## RhLi₄O₄ (space group P1̄, #2)
r²SCAN shifted to the HSE06 gap results
refractive index at 589 nm (at 9° from a): 2.81
refractive index at 589 nm (at 33° from b): 2.05
refractive index at 589 nm (at 32° from c): 2.41

## Y3ONS2 (space group C2/m)
r²SCAN shifted to the HSE06 gap results
refractive index at 589 nm (at 36° from c): 2.38
refractive index at 589 nm (at 46° from a): 2.39
refractive index at 589 nm (along b): 2.41